At the PET-MAD-S 1.6 (machine-learned potential) level, Sn3AlNb2 (Fdd2) shows a compression modulus of 86 GPa.
According to DFT-PBEsol, GaCu2Ti (Fm-3m) has a compression modulus of 155 GPa.
According to MACE-MPA-0 (machine-learned potential), Sn4CuAuNi2 (P-3m1) has a compression modulus of 86 GPa.
At the PET-OMat-S (machine-learned potential) level, Hf8NiAg3 (P4/mmm) shows a compression modulus of 114 GPa.
According to PET-OMat-S (machine-learned potential), ZnRu4Ta3 (R-3m) (using the V3Ru4Zn cell parameters) has a compression modulus of 411 GPa.
At the PET-OMat-S (machine-learned potential) level, NaSbTe2 (R3m) shows a compression modulus of 30 GPa.
According to PET-MAD-S 1.6 (machine-learned potential), CuCaAs (P4/nmm) has a compression modulus of 61 GPa.
According to DFT-PBEsol, ZnLiPtPd (I4/mmm) (using the PdPtAuZn cell parameters) has a compression modulus of 33 GPa.
According to PET-OMat-S (machine-learned potential), TaCo (P21/m) has a compression modulus of 222 GPa.
At the DFT-PBEsol level, CuPt8 (I4/mmm) shows a compression modulus of 276 GPa.
At the PET-OMat-S (machine-learned potential) level, Cr2Sr2O5 (Pmmm) shows a compression modulus of 119 GPa.
According to MACE-MPA-0 (machine-learned potential), SnNb7 (I4/mmm) has a compression modulus of 178 GPa.
At the DFT (r2SCAN) level, Lu5Cu4Al (P4/mmm) shows a compression modulus of 82 GPa.
In the lab, Nb (Im-3m) shows a bulk modulus of 169 GPa (bcc). According to DFT (r2SCAN), niobium metal has a compression modulus of 177 GPa.
At the DFT-PBEsol level, FeRhCaP2 (I-4m2) shows a compression modulus of 133 GPa.
According to HSE06+D3, bismuth selenobromide (P63mc) has a compression modulus of 16 GPa.
At the DFT (LDA) level, ScSiS3 (P-31m) shows a compression modulus of 40 GPa.
At the MACE-MPA-0 (machine-learned potential) level, Ga3Co4Mg (P4/mmm) shows a compression modulus of 147 GPa.
At the PET-OMat-S (machine-learned potential) level, Ti2Ir5Mn (Amm2) shows a compression modulus of 210 GPa.
At the DFT-PBEsol level, Co5MoWTi (Amm2) shows a compression modulus of 258 GPa.
At the MACE-MPA-0+D3(BJ) (machine-learned potential) level, NaCsI2O6 (Pm) shows a compression modulus of 17 GPa.
According to PET-OMat-S (machine-learned potential), Au5Mo (Cmmm) (remark: not the ground state) has a compression modulus of 140 GPa.
At the MACE-MPA-0 (machine-learned potential) level, FeLuSi (P4/nmm) shows a compression modulus of 135 GPa.
At the PET-OMat-S (machine-learned potential) level, YbLiTe2 (Imma) shows a compression modulus of 39 GPa.
According to PET-MAD-S 1.6 (machine-learned potential), AgZrLaN (Cmcm) has a compression modulus of 81 GPa.
According to MACE-MPA-0 (machine-learned potential), SnTiMg4O8 (P-1) has a compression modulus of 132 GPa.
At the DFT-PBEsol level, FeMgC2O6 (R-3) shows a compression modulus of 119 GPa.
At the MACE-MPA-0 (machine-learned potential) level, Ni4In (Immm) (remark: doubtful: it relaxed to a cell whose proportions differ from the given one's by over 8%) shows a compression modulus of 153 GPa.
At the SevenNet-l3i5 (machine-learned potential) level, VHfAl2N4 (R3m) shows a compression modulus of 304 GPa.
According to DFT-PBEsol, HgCdMg4S6 (P2/m) has a compression modulus of 79 GPa.
According to DFT (r2SCAN), Cd3Be2S5 (Imm2) (on the lattice of Cd3Be2Se5) has a compression modulus of 36 GPa.
According to SevenNet-l3i5 (machine-learned potential), NiPt2Fe3 (P3m1) has a compression modulus of 284 GPa.